When ullmannite nickel antimony sulfide is calculated with r²SCAN+rVV10, the net magnetization is 0.00 Bohr magnetons per atom. When Sm2Pd5Cu5 in Cmmm is calculated with r2SCAN meta-GGA (remark: 4f moments left out), the net magnetization is 0.00 Bohr magnetons per atom. When Ca4Co3O10 in P2_1/c is calculated with r2SCAN meta-GGA (remark: the magnetic order is undecided), the net magnetization is 0.18 Bohr magnetons per atom. When sulvanite-type copper tantalum sulfide in P-43m is calculated with r²SCAN+rVV10, the net magnetization is 0.00 Bohr magnetons per atom. When zinc peroxide (ZnO2) in Pa-3 is calculated with r2SCAN meta-GGA, the net magnetization is 0.00 Bohr magnetons per atom. When TiNb5C4 in C2/m is calculated with r2SCAN meta-GGA, the net magnetization is 0.00 Bohr magnetons per atom. We ran HSE06 hybrid DFT on SrCa7Ti8O24 in I-4m2 and found that its net magnetization is 0.00 Bohr magnetons per atom. When SrAgIn4 in Cmcm is calculated with r²SCAN+rVV10, the net magnetization is 0.00 Bohr magnetons per atom. We ran r2SCAN meta-GGA on CuCdAlS3 in C222_1 and found that its net magnetization is 0.00 Bohr magnetons per atom. We ran r2SCAN meta-GGA on Pt2Cu7 in Fmmm and found that its net magnetization is 0.00 Bohr magnetons per atom. We ran r2SCAN meta-GGA on Ba16YAg8Sc7O32 in I4/mmm and found that its net magnetization is 0.00 Bohr magnetons per atom. When BaAuIn2 in Cmcm is calculated with r2SCAN meta-GGA, the net magnetization is 0.00 Bohr magnetons per atom.